Compound; Symmetry; System; Functional; Remark; Result
ordered Cd0.8Zn0.2S; I-4m2; -; PBEsol; -; mean electron mass 0.12 electron masses
ordered ZrS0.25Se1.75; P3m1; -; rVV10; -; volume 25.7 Å³ per atom
Zr4C2SbP; P-6m2; -; r²SCAN-L; -; volume 16.9 Å³ per atom
NaCuHgSnSe4; I-4; (110)-plane biaxial strain: -2.4%; SevenNet-0 (machine-learned potential); -; volume 28.0 Å³ per atom
barium metaantimonate (BaSb2O6); P4/mmm; (001)-plane biaxial strain: +2%; PBEsol; -; lowest optical phonon at the zone centre (negative if imaginary) 98.77 cm⁻¹
BeZnSi2As4; I-42m; -; HSE06; -; "computed smallest direct gap 1.356 eV; hole mass (harmonic mean over directions) 0.221 m_e"
Zr2MoC2N; P-3m1; -; PBEsol+DMFT; -; "largest lasting moment of a d shell in the paramagnet 0.106 μB; largest instantaneous moment of a d shell 1.748 μB; mass enhancement of the quasiparticles 1.062"
vanadium(IV) sulfide (VS2); R3m; -; PBEsol+DMFT; -; "largest lasting moment of a d shell in the paramagnet 0.473 μB; largest instantaneous moment of a d shell 1.806 μB; mass enhancement of the quasiparticles 1.491"
Rb3AuI2; I4/mmm; -; r²SCAN; doubtful; hole mass (harmonic mean over directions) 2.062 m_e
Mg2NbO3; C2/m; -; r²SCAN; -; "density of states within about 0.4 eV of the Fermi level 0.146 states/eV per atom; shear modulus (Hill average) 133.7 GPa; Young's modulus (Hill average) 329.4 GPa; highest zone-centre vibration of the computed cell 686.8 cm⁻¹; Poisson's ratio (Hill average) 0.232; longitudinal speed of sound in a polycrystal 8.419 km/s"
CsLiSeO4; F-43m; -; WC; -; mean electron mass 0.71 electron masses
Pd4Zn3Al; I4/mmm; -; TM; doubtful: the cell isn't fully relaxed; computed band gap 0.00 eV